Simulation summary

monoclinic RuO₂ in #12, +0.5% equibiaxial strain in (001) / MACE-MPA-0 (machine-learned potential) / elastic strain energy 0.358 meV atom⁻¹ / average of the two in-plane principal stresses (tension taken as positive) 0.989 GPa
cubic Au₃Cr in #221, +2% equibiaxial strain in (001) / DFT-r2SCAN (remark: doubtful) / elastic strain energy 4.134 meV atom⁻¹
orthorhombic Sc₄P₂SbAsO₁₆ in #71, uniaxial strain ε = +2.4% along [010] / SevenNet-l3i5 (machine-learned potential) / elastic strain energy 5.754 meV atom⁻¹ / applied uniaxial stress (σ > 0 for tension) 6.871 GPa
GaSb3S3Te3 in Pm, -1.5% uniaxial strain along [010] / rev-vdW-DF2 / elastic strain energy 1.483 meV atom⁻¹ / applied uniaxial stress (σ > 0 for tension) -1.055 GPa
tetragonal Al₂Ga₅Sb₇ in #119, uniaxial strain ε = +2.4% along [001] / PET-MAD-S 1.6+D3(BJ) (machine-learned potential) / elastic strain energy 2.527 meV atom⁻¹ / applied uniaxial stress (σ > 0 for tension) 1.228 GPa
MnP-type NiGe, -1% equibiaxial strain in (001) / DFT-PBEsol (remark: doubtful) / elastic strain energy 2.302 meV atom⁻¹
alpha-GaAgO₂ in #166, uniaxial strain ε = +0.8% along [0001] / WC / elastic strain energy 0.939 meV atom⁻¹ / applied uniaxial stress (σ > 0 for tension) 3.054 GPa
tetragonal Cu₂VGe in #139, uniaxial strain ε = +1% along [110] / SevenNet-0 (machine-learned potential) / elastic strain energy 0.781 meV atom⁻¹ / applied uniaxial stress (σ > 0 for tension) 1.866 GPa
FeCo7 in Fm-3m, +2% biaxial strain in the (001) plane / MEAM (force field) / elastic strain energy 6.402 meV atom⁻¹ / average of the two in-plane principal stresses (tension taken as positive) 4.392 GPa
NaCl-type SnSe, +2.25% equibiaxial strain in (111) / WC / elastic strain energy 5.901 meV atom⁻¹ / average of the two in-plane principal stresses (tension taken as positive) 1.670 GPa
trigonal Te in #152, uniaxial strain ε = +2.4% along [0001] / BLYP / elastic strain energy 2.510 meV atom⁻¹ / applied uniaxial stress (σ > 0 for tension) 0.768 GPa
tetragonal PdCo₂Fe₅ in #119, +1% equibiaxial strain in (001) / SevenNet-0 (machine-learned potential) (remark: doubtful: it relaxed to a cell whose proportions differ from the given one's by over 8%) / elastic strain energy 1.047 meV atom⁻¹ / average of the two in-plane principal stresses (tension taken as positive) 1.490 GPa